Simulation summary

Sc2TlInSe4 (P2/m) was studied in MACE-MPA-0 (machine-learned potential), where its energy relative to the composition-weighted average of ScInSe2 and ScTlSe2 in their R-3m forms equals 2.450 meV atom⁻¹.